Simulation summary

N3ScTi2 [Immm, no. 71] | DFT-r2SCAN | imaginary dielectric function ε2 (interband only) at 3 eV: 2.7 | imaginary dielectric function ε2 (interband only) at 5 eV: 8.3
Ga6HfTa [P4/mmm, no. 123] | DFT-r2SCAN | imaginary dielectric function ε2 (interband only) at 0.5 eV: 26 | imaginary dielectric function ε2 (interband only) at 0.75 eV: 24 | imaginary dielectric function ε2 (interband only) at 1 eV: 19 | imaginary dielectric function ε2 (interband only) at 1.25 eV: 21 | imaginary dielectric function ε2 (interband only) at 1.5 eV: 22 | imaginary dielectric function ε2 (interband only) at 2 eV: 23
Ca4CuGa [I422] | DFT-r2SCAN | imaginary dielectric function ε2 (interband only) at 0.5 eV: 107 | imaginary dielectric function ε2 (interband only) at 0.75 eV: 36 | imaginary dielectric function ε2 (interband only) at 1 eV: 24 | imaginary dielectric function ε2 (interband only) at 1.25 eV: 18 | imaginary dielectric function ε2 (interband only) at 1.5 eV: 10 | imaginary dielectric function ε2 (interband only) at 2 eV: 7.0
Rh2Sr3Zn [R-3c, no. 167] | DFT-r2SCAN | imaginary dielectric function ε2 (interband only) at 3 eV: 7.6 | imaginary dielectric function ε2 (interband only) at 5 eV: 4.0
AsGaV6 [Pm-3, no. 200] | DFT-r2SCAN | imaginary dielectric function ε2 (interband only) at 3 eV: 22 | imaginary dielectric function ε2 (interband only) at 5 eV: 9.8
Ba2Pt6ZnSi [R-3m] | DFT-r2SCAN | imaginary dielectric function ε2 (interband only) at 0.5 eV: 53 | imaginary dielectric function ε2 (interband only) at 0.75 eV: 30 | imaginary dielectric function ε2 (interband only) at 1 eV: 23 | imaginary dielectric function ε2 (interband only) at 1.25 eV: 21 | imaginary dielectric function ε2 (interband only) at 1.5 eV: 19 | imaginary dielectric function ε2 (interband only) at 2 eV: 20
As3La4S [Cmmm, no. 65] | r2SCAN+rVV10 | imaginary dielectric function ε2 (interband only) at 0.5 eV: 1.2 | imaginary dielectric function ε2 (interband only) at 0.75 eV: 0.40 | imaginary dielectric function ε2 (interband only) at 1 eV: 0.25 | imaginary dielectric function ε2 (interband only) at 1.25 eV: 0.35 | imaginary dielectric function ε2 (interband only) at 1.5 eV: 1.4 | imaginary dielectric function ε2 (interband only) at 2 eV: 6.1
Mg15Y [P-6m2, no. 187] | DFT-r2SCAN | imaginary dielectric function ε2 (interband only) at 3 eV: 4.6 | imaginary dielectric function ε2 (interband only) at 5 eV: 1.0
Fe2VY [P4/mmm, no. 123] | DFT-r2SCAN | imaginary dielectric function ε2 (interband only) at 3 eV: 13 | imaginary dielectric function ε2 (interband only) at 5 eV: 7.7
Fe2RhPt [P4/mmm] | DFT-r2SCAN | imaginary dielectric function ε2 (interband only) at 0.5 eV: 18 | imaginary dielectric function ε2 (interband only) at 0.75 eV: 33 | imaginary dielectric function ε2 (interband only) at 1 eV: 41 | imaginary dielectric function ε2 (interband only) at 1.25 eV: 43 | imaginary dielectric function ε2 (interband only) at 1.5 eV: 50 | imaginary dielectric function ε2 (interband only) at 2 eV: 43
Al5NiRu4 [P4/mmm, no. 123] | DFT-r2SCAN | imaginary dielectric function ε2 (interband only) at 3 eV: 9.2 | imaginary dielectric function ε2 (interband only) at 5 eV: 6.5
Au6Si2Sr [P4/mmm, no. 123] | DFT-r2SCAN | imaginary dielectric function ε2 (interband only) at 3 eV: 13 | imaginary dielectric function ε2 (interband only) at 5 eV: 5.0
Ga2La2Ni4Sr [C2/m, no. 12] | DFT-r2SCAN | imaginary dielectric function ε2 (interband only) at 0.5 eV: 71 | imaginary dielectric function ε2 (interband only) at 0.75 eV: 49 | imaginary dielectric function ε2 (interband only) at 1 eV: 36 | imaginary dielectric function ε2 (interband only) at 1.25 eV: 24 | imaginary dielectric function ε2 (interband only) at 1.5 eV: 19 | imaginary dielectric function ε2 (interband only) at 2 eV: 18
Ga2Mg4Y [Cmmm, no. 65] | DFT-r2SCAN | imaginary dielectric function ε2 (interband only) at 0.5 eV: 43 | imaginary dielectric function ε2 (interband only) at 0.75 eV: 44 | imaginary dielectric function ε2 (interband only) at 1 eV: 35 | imaginary dielectric function ε2 (interband only) at 1.25 eV: 29 | imaginary dielectric function ε2 (interband only) at 1.5 eV: 27 | imaginary dielectric function ε2 (interband only) at 2 eV: 26
Y6GeS4 [Cmcm] | DFT-r2SCAN | imaginary dielectric function ε2 (interband only) at 3 eV: 5.4 | imaginary dielectric function ε2 (interband only) at 5 eV: 4.5
Y5PtIn2 [Pbam] | DFT-r2SCAN | imaginary dielectric function ε2 (interband only) at 3 eV: 8.8 | imaginary dielectric function ε2 (interband only) at 5 eV: 7.1
CuGaGeTi [P4/nmm, no. 129] | DFT-r2SCAN | imaginary dielectric function ε2 (interband only) at 0.5 eV: 52 | imaginary dielectric function ε2 (interband only) at 0.75 eV: 43 | imaginary dielectric function ε2 (interband only) at 1 eV: 30 | imaginary dielectric function ε2 (interband only) at 1.25 eV: 20 | imaginary dielectric function ε2 (interband only) at 1.5 eV: 19 | imaginary dielectric function ε2 (interband only) at 2 eV: 19
Al2GaMg2 [Cmmm, no. 65] | DFT-r2SCAN | imaginary dielectric function ε2 (interband only) at 0.5 eV: 71 | imaginary dielectric function ε2 (interband only) at 0.75 eV: 60 | imaginary dielectric function ε2 (interband only) at 1 eV: 47 | imaginary dielectric function ε2 (interband only) at 1.25 eV: 41 | imaginary dielectric function ε2 (interband only) at 1.5 eV: 48 | imaginary dielectric function ε2 (interband only) at 2 eV: 22
AuP2 [C2/c] | DFT-r2SCAN | imaginary dielectric function ε2 (interband only) at 3 eV: 15 | imaginary dielectric function ε2 (interband only) at 5 eV: 11
B2 AuYb | DFT-r2SCAN | imaginary dielectric function ε2 (interband only) at 3 eV: 10 | imaginary dielectric function ε2 (interband only) at 5 eV: 3.9
B2CoNiY [I-4m2, no. 119] | DFT-r2SCAN | imaginary dielectric function ε2 (interband only) at 3 eV: 12 | imaginary dielectric function ε2 (interband only) at 5 eV: 8.8
Cu5Pd2Pt2 [P-1, no. 2] | DFT-r2SCAN | imaginary dielectric function ε2 (interband only) at 0.5 eV: 75 | imaginary dielectric function ε2 (interband only) at 0.75 eV: 48 | imaginary dielectric function ε2 (interband only) at 1 eV: 43 | imaginary dielectric function ε2 (interband only) at 1.25 eV: 37 | imaginary dielectric function ε2 (interband only) at 1.5 eV: 31 | imaginary dielectric function ε2 (interband only) at 2 eV: 20
AlFe6Si [P4/mmm, no. 123] | DFT-r2SCAN | imaginary dielectric function ε2 (interband only) at 0.5 eV: 44 | imaginary dielectric function ε2 (interband only) at 0.75 eV: 29 | imaginary dielectric function ε2 (interband only) at 1 eV: 22 | imaginary dielectric function ε2 (interband only) at 1.25 eV: 20 | imaginary dielectric function ε2 (interband only) at 1.5 eV: 19 | imaginary dielectric function ε2 (interband only) at 2 eV: 18
ErRhSn [P-62m, no. 189] | DFT-r2SCAN | imaginary dielectric function ε2 (interband only) at 0.5 eV: 41 | imaginary dielectric function ε2 (interband only) at 0.75 eV: 26 | imaginary dielectric function ε2 (interband only) at 1 eV: 16 | imaginary dielectric function ε2 (interband only) at 1.25 eV: 16 | imaginary dielectric function ε2 (interband only) at 1.5 eV: 18 | imaginary dielectric function ε2 (interband only) at 2 eV: 14